At the HSE06 + one-dimensional multiphonon theory level, Ga on Zn's site next to a vacancy of Zn in wurtzite ZnO (P63mc) (net spin 1 μB at charge 0 and 0 μB at charge -1) (remark: such values missed their lab check badly, and real capture can be far faster) shows a direct MPE electron capture cross section at room temperature (initial charge 0) of 8.2e-19 cm², a direct MPE electron capture cross section at 150 K (initial charge 0) of 1.9e-19 cm², a direct MPE electron capture cross section at 450 K (initial charge 0) of 2.2e-18 cm², a C_n (300 K, direct multiphonon capture, defect charge q = 0 before capture) of 1.9e-11 cm³/s and a local Arrhenius activation energy of the electron-capture cross-section σ_n at about 300 K, trap charge 0 before capture of 0.07 eV.
At the DD-r²SCAN + one-dimensional multiphonon theory with HSE06 coupling level, the C_Si-Al_Si complex in low quartz (silica) (N↑ − N↓ equivalent to 2 μB at q = +1 and 1 μB at q = 0) (remark: the carrier changes its orbital on the way; from an extrapolated curve; near or past the s-wave limit, so it only shows fast capture; such values missed their lab check badly, and real capture can be far faster) shows a hole trapping cross-section at room temperature, direct multiphonon mechanism, trap charge 0 before capture of 9.1e-15 cm².